DFT results

- RbAgZrTeSe2 [Cmcm]: HSE06 theoretical Eg^dir 0.44 eV, theoretical band gap with SOC 0.35 eV